According to vdW-DF-cx, tetragonal TaWCo$_6$ [No. 123] has a density of states within about 0.2 eV of the Fermi level of 0.930 states/eV per atom. At the GGA-PBEsol level, CsScBr2Cl [P4/mmm] (+1.5% biaxial strain in the (110) plane) shows a density of states within about 0.2 eV of the Fermi level of 0.542 states/eV per atom, an energy relative to the unstrained cell of 2.250 meV/atom and a mean in-plane stress, positive in tension of 0.865 GPa. At the GGA-PBEsol level, hexagonal NbRu [No. 187] shows a density of states within about 0.2 eV of the Fermi level of 1.174 states/eV per atom and a mean Fermi velocity of 4.045 10⁵ m/s. At the r²SCAN level, TaNiSi2 [I4/mmm] shows a density of states within about 0.2 eV of the Fermi level of 0.693 states/eV per atom and a mean Fermi velocity of 3.261 10⁵ m/s.